Computed values

Q: What does DFT-r2SCAN give for the (112̄0) Co₂NiCu₃ surface (P3m1, trigonal) (4.9 Å thick film)?
A: The net spin moment is 0.76 Bohr magnetons per atom.

Q: What does TM give for a (001) film of CrPd4 (about 8 Å thick, with Ta for the outermost Cr)?
A: The net spin moment is 0.39 Bohr magnetons per atom.

Task: estimate the r2SCAN+SOC result for Ge substituting for Si in PtNiSi (P4/nmm, tetragonal) (1 in every 8 substituted).
Answer: substitution energy E_sub 0.88 eV

Q: What does DFT-PBEsol give for the (112̄0) GaAlSe₃ surface (R3c, rhombohedral) (9.7 Å thick film) (remark: doubtful: the cells may differ in a second way, such as a distortion that only some of them made, so their differences needn't come from the stated change)?
A: The valence band maximum below the vacuum level is 5.81 eV.

Task: estimate the DFT-HSE06 result for Ga₄BAs₃Sb₂ (R3m, rhombohedral) (remark: doubtful: it includes the strain energy of another functional's geometry).
Answer: heat of formation -0.19 eV per atom

Task: estimate the DFT-r2SCAN result for Si substituting for Al in Pt₃Al (I4/mcm, tetragonal) (1 in every 8 substituted).
Answer: D(E) averaged from about 0.4 eV below to about 0.4 eV above EF 0.466 states/eV per atom

Task: estimate the DFT-r2SCAN result for the (110) MoRu₃Al₂ surface (P4/mmm, tetragonal) (8.4 Å thick film).
Answer: work function Φ 4.76 eV

In experiments on undoped CuAlSe2 (I-42d), the band gap is 2.67 eV (direct).
Q: What does vdW-DF3-opt1 give for Na substituting for Cu in chalcopyrite copper aluminum diselenide (I4̄2d, tetragonal) (1 in every 8 substituted)?
A: The calculated largest gap near EF is 0.950 eV and the calculated gap between the highest occupied and lowest unoccupied levels is 0.950 eV.

Q: What does DFT-HSE06 give for Ge substituting for Al (site 2 of 2) in Ga₄Al₄PAs₇ (R3, rhombohedral) (1 in every 8 substituted) (remark: doubtful: a hybrid seldom loses a moment, so this one has probably kept a false state from its start)?
A: The net spin magnetization integrated over the cell is 0.000 μ_B and the maximum local spin moment is 0.000 μ_B.

Task: estimate the DFT-HSE06 result for C substituting for As (site 2 of 2) in InGa₂P₂As (P3m1, trigonal) (1 in every 6 substituted) (remark: doubtful).
Answer: substitution energy E_sub 3.49 eV

Task: estimate the DFT-PBEsol result for the (100) ZnIn₂GeN₄ surface (I4̄2m, tetragonal) (7.1 Å thick film).
Answer: specific surface energy 2.45 J/m^2

Task: estimate the DFT-PBEsol result for Nb3ZnIn2 (P4/mmm).
Answer: volume per atom 17.8 A^3/atom

Q: What does DFT-HSE06 give for Ge substituting for In in AgInHfS₄ (Imma, orthorhombic) (1 in every 4 substituted) (remark: doubtful: it includes the strain energy of another functional's geometry)?
A: The substitution energy E_sub is 1.63 eV.

Q: What does DFT-HSE06 give for a neutral O interstitial in NaGaGeO4 (I-4) (35-atom cell)?
A: The maximum atomic displacement in the host lattice is 0.793 Å.

Task: estimate the M08-SO result for CuAgCdSiS₂Te₂ (C2, monoclinic).
Answer: calculated electronic band gap 2.85 eV

Q: What does vdW-DF2 give for Ti₂TaNi (P4/mmm, tetragonal)?
A: The D(E) averaged from about 0.4 eV below to about 0.4 eV above EF is 1.037 states/eV per atom.

Q: What does HSE12s give for neutral antisite Ni on the P sublattice in HfNiP (Pnma, orthorhombic) (24-atom host supercell)?
A: The D(E) averaged from about 0.4 eV below to about 0.4 eV above EF is 0.396 states/eV per atom.

Q: What does r2SCAN+D3(BJ) give for Cu₆Zn (R3̄, rhombohedral)?
A: The volume per atom is 11.4 A^3/atom.

Task: estimate the SevenNet-l3i5 (machine-learned potential) result for Pd₄CoNi₃Ge₄ (I4̄2m, tetragonal).
Answer: heat of formation -0.46 eV per atom

Task: estimate the DFT (LDA) result for Al substituting for Si (site 1 of 4) in TiSi₂C₃ (Cm, monoclinic) (1 in every 16 substituted).
Answer: net spin magnetization integrated over the cell 1 μ_B and maximum local spin moment 0.244 μ_B

Task: estimate the r2SCAN+SOC result for the (001) Zr₂BN surface (Cmcm, orthorhombic) (6.4 Å thick film).
Answer: D(E) averaged from about 0.2 eV below to about 0.2 eV above EF 0.473 states/eV per atom

Q: What does rev-vdW-DF2 give for Ge substituting for Sn in CaPd₂Sn (P6₃/mmc, hexagonal) (1 in every 8 substituted)?
A: The D(E) averaged from about 0.4 eV below to about 0.4 eV above EF is 0.504 states/eV per atom.

Q: What does DFT-PBEsol give for the (100) Pd₆Cu₂Ge surface (C2/m, monoclinic) (8.0 Å thick film)?
A: The work function Φ is 4.71 eV.

Q: What does DFT-PBEsol give for I substituting for Se (3-fold site) in γ-Sr₂GeSe₄ (1 in every 16 substituted)?
A: The substitution energy E_sub is 0.53 eV.